r2SCAN ΔSCF on r2SCAN+rVV10 geometries gives a Cl atom (in Cl3Zr; bonded to Zr, and to Hf of the surface; Cl-Zr 2.61 Å, Cl-surface Hf 2.71 Å) of the adsorbed product of the step O-H* + ZrCl4 → O-ZrCl3* + HCl on hydroxylated (-111) face of monoclinic-phase HfO₂ bearing 2.3 terminal and 2.3 bridging OH groups per square nanometer (coverage 0.76 per nm²) (remark: not checked against measurements; the product may have lower forms) a Cl 2p3/2 XPS chemical shift referenced to the Cl atom bonded to Zr in the free ZrCl₄ molecule of -2.50 eV, a Cl 2p3/2 initial-state shift vs. Zr-bound Cl in ZrCl₄(g) of -1.36 eV and a final-state contribution to the Cl 2p3/2 core-level shift relative to Cl bonded to Zr in gas-phase ZrCl₄ of -1.14 eV.
r2SCAN+rVV10 gives polar orthorhombic (Pca21) HfO₂ with Sc on 3.12% of the cation sites and F on 1.56% of the anion sites (stress-free, one quasi-random Hf31ScO63F cell, uniform polarization reversal with oxygen crossing the cation planes, through Pbcm) (remark: this method missed its lab check; real films switch at far lower fields) a forward intrinsic coercive field (maximum-slope estimate from the switching path) of 17.2 MV/cm and an intrinsic coercive field for backward switching, from the steepest slope of the energy path of 17.2 MV/cm.
PBEsol ΔSCF on r2SCAN+rVV10 geometries gives a C atom (bonded to H and 2 C, and to Ti of the surface; one of 2 alike) of intact adsorbed thiophene on bare C54-TiSi2(001) (coverage 0.64 per nm²) (remark: its lab check passed, but had no case like this; the thin slab distorts; the surface is metastable, as it has a lower form) a binding energy of the C 1s photoemission line (zero at the Fermi level, calibrated using one measured line) of 284.39 eV.
rev-vdW-DF2 gives Sn-substituted PtSi(011) (Si-terminated, one Si → Sn, site depth 3.1 Å) (axes b < a < c) (remark: this method missed its lab check on pure metals) a formation energy of substitutional Sn on the Si site (relative to bulk solid α-Sn and Si) of 0.90 eV and a ΔE_seg (this site minus the equivalent site at 5.1 Å depth) of -0.01 eV.
optB88-vdW//rev-vdW-DF2 gives Mo(NH)Cl₂* dissociation to Mo(NH)Cl* and Cl* on the Mo/N termination of β-Mo₂N(001) (remark: the same calculation in rev-vdW-DF2 missed its lab check; the top lies below the separated reactants or products) a forward barrier Ea,fwd, referenced to the adsorbed reactant of -0.01 eV.
PBE0-D3(BJ)//ωB97X-D3(BJ) predicts that the gas-phase bond fission of RuHCl₂ yielding RuHCl + Cl (remark: not checked against measurements; a ground state's spin is unsure) has a bond dissociation energy D_0 of 3.88 eV.
r2SCAN meta-GGA predicts that S incorporated on the O sublattice in monoclinic O₂Zr (P2₁/c) (on the O site with 3 Zr neighbours at a mean 2.09 Å, net spin 0 μB at charge +6 and 1 μB at charge +5, in a metastable form at charge +5) (remark: it has rearranged away from the named sites; one charge is never the lowest (negative U); an unsure charge correction; such values missed their lab check) has a structural relaxation energy of the q = +6 state from the atomic positions of the q = +5 state of 0.84 eV, a mean number of phonons emitted (Huang–Rhys factor) on relaxing in charge state +6 from the charge +5 geometry of 17, a 1D effective phonon energy ħΩ, charge +6, +6/+5 CCD of 41 meV and a 1D effective phonon energy ħΩ, charge +5, +6/+5 CCD of 36 meV.
r2SCAN meta-GGA gives an O atom (bonded to 1 Ga and 3 Zn; 2.84 Å from the defect) at an O vacancy (charge 0; the missing O was bonded to 1 In, 2 Ga and 1 Zn; nearest metals Ga at 1.6 Å, Ga at 1.7 Å, Zn at 1.8 Å, In at 2.8 Å and Ga at 3.2 Å) in amorphous In-Ga-Zn-O (In:Ga:Zn = 1:3:6) (remark: not checked against measurements; a learned potential made the glass; with the core hole its sign may differ) an initial-state chemical shift of the O 1s binding energy from its mean in the defect-free film of 0.59 eV and a ΔEB(O 1s, initial state) with respect to the same site in the defect-free cell of -0.05 eV.